Simulation summary

Q: What does HSE06 hybrid DFT give for the (10-11) surface of Ti2Pd2Sn (R-3m) (11.1 Å film)?
A: The magnetic moment is 0.55 μB/atom.

Task: estimate the DFT (PBEsol) result for FeCo2B (Pnma).
Answer: magnetic moment 1.11 μB/atom

Q: What does GAM give for MgZn2HgSeTe3 (Pm)?
A: The longitudinal speed of sound in a polycrystal is 3.262 km/s, the transverse speed of sound in a polycrystal is 1.796 km/s and the elastic Debye temperature is 186.9 K.

Q: What does PET-OMat-S (machine-learned potential) give for the zirconium niobium iron phosphide ZrNbFe2P2 (Pmn21)?
A: The volume is 13.4 Å³/atom.

Task: estimate the HSE06 hybrid DFT result for Ti5CrC2N4 (P1).
Answer: density of states within about 0.4 eV of the Fermi level 0.246 states/eV per atom, spin polarisation near the Fermi level -9.75 % and largest spin moment on one atom 2.485 μB

Task: estimate the optB86b-vdW+U+SOC result for the (110) facet of Mg3Gd intermetallic (Fm-3m) (5.1 Å slab) (remark: not the ground state).
Answer: magnetic moment 1.86 μB/atom

Q: What does r2SCAN meta-GGA give for a MgZn3SeTe3(010) slab (Cm) (8.5 Å slab)?
A: The theoretical band gap is 2.52 eV.

Task: estimate the r2SCAN+SOC result for the (101) facet of Ta5Nb4Pt intermetallic (P4/mmm) (9.6 Å slab).
Answer: density of states within about 0.2 eV of the Fermi level 0.939 states/eV per atom